Simulation summary

Pb6SnS7 (space group R-3)
functional: DFT-PBE
cell volume per atom: 26.9 Å³ per atom

ordered Mg$_{0.2}$Hg$_{0.8}$O (space group R3m)
functional: DFT-PBE
density: 8.860 g/cc
avg. NN distance r$_{NN}$: 2.151 angstrom
a: 3.554 angstrom
unit-cell edge length c: 46.59 angstrom
mean bond length between the Hg site and its 4 nearest neighbours: 2.282 angstrom